{"formula": "Y₄N₂Te₃", "sg": "C2/m, no. 12", "case": "(010) surface plane, 8.1 Å thick", "xc": "r²SCAN", "surface energy [J/m²]": 0.86}
{"formula": "AlB2-type VB2", "sg": "P6/mmm", "case": "Al substituting for B, 1 in 16", "xc": "r²SCAN", "substitution energy [eV]": 4.52}
{"formula": "Pd8SbTe2", "sg": "C2/m", "case": "(100) surface, 21.4 Å film", "xc": "PBEsol", "density of states within about 0.2 eV of the Fermi level [states/eV per atom]": 0.433}
{"formula": "Rb₃KZn₂SnPb", "sg": "Pm, no. 6", "xc": "r²SCAN", "volume [Å³ per atom]": 39.0}